{"formula": "amorphous Al2O3 bearing 7.2 fluorine atoms per square nanometer", "case": "Cl atom (bonded to Ta, and to Al of the surface; Cl-Ta 2.72 Å, Cl-surface Al 2.31 Å) of intact adsorbed TaCl5, adsorption density 0.90 nm⁻²", "xc": "HSE06 ΔSCF on r²SCAN+rVV10 geometries", "remark": "not checked against measurements; one small patch, and a learned potential made the glass; the surface is metastable, as it has a lower form; a bond of the surface opens", "ΔE_b(Cl 2p3/2) relative to the Ta-bound Cl site in an isolated TaCl5 molecule (2.32 Å from its non-H neighbor) [eV]": -0.22}
{"formula": "clean monoclinic HfO2(-111) slab", "case": "Cl atom (in Cl3Hf; bonded to Hf, and to Hf of the surface; one of 2 alike) of the adsorbed product of the step HfCl4 → HfCl3* + Cl*, adsorption density 0.76 nm⁻²", "xc": "r²SCAN ΔSCF on r²SCAN+rVV10 geometries", "remark": "not checked against measurements; the product may have lower forms", "Cl 2p3/2 XPS chemical shift referenced to the Cl atom bonded to Hf in the free HfCl4 molecule [eV]": -2.19, "initial-state Cl 2p3/2 chemical shift referenced to Hf-bonded Cl in the free HfCl4 molecule [eV]": -0.94, "screening contribution to the Cl 2p3/2 binding energy shift with respect to Cl bound to Hf in gaseous HfCl4 [eV]": -1.25}
{"formula": "Si(100)-(2×1) with the dangling bond of every dimer atom saturated by one H", "case": "Cl atom (bonded to Si of the surface; one of 2 alike) of reacted Cl2 (split into 2 × Cl (on Si)), adsorption density 0.85 nm⁻²", "xc": "r²SCAN ΔSCF on r²SCAN+rVV10 geometries", "remark": "not checked against measurements; other products may be lower", "Cl 2p3/2 XPS chemical shift referenced to the Cl-bonded Cl atom of gas-phase Cl2 [eV]": -4.01, "Cl 2p3/2 BE shift due to initial-state effects (reference: Cl attached to one Cl in an isolated Cl2 molecule) [eV]": -1.59, "core-hole screening component of the Cl 2p3/2 XPS shift relative to Cl-bonded Cl in gaseous Cl2 [eV]": -2.42}
{"formula": "α-cristobalite SiO2(101) with 4.9 Q³ silanols/nm²", "case": "Cl atom (in AlCl3HHfO2; bonded to Hf; one of 2 alike) of the adsorbed product of the step Al-O-H* + HfCl4 → Al-O-HfCl3* + HCl (earlier: AlMe3 monomer binds at O-H and loses Me as CH4, then H2O replaces the grafted group's Me with OH, releasing CH4 (twice)), adsorption density 0.61 nm⁻²", "xc": "r²SCAN ΔSCF on r²SCAN+rVV10 geometries", "remark": "not checked against measurements; the product may have lower forms", "Cl 2p3/2 XPS chemical shift referenced to the Cl atom bonded to Hf in the free HfCl4 molecule [eV]": -1.80, "initial-state Cl 2p3/2 chemical shift referenced to Hf-bonded Cl in the free HfCl4 molecule [eV]": -1.12, "screening contribution to the Cl 2p3/2 binding energy shift with respect to Cl bound to Hf in gaseous HfCl4 [eV]": -0.68}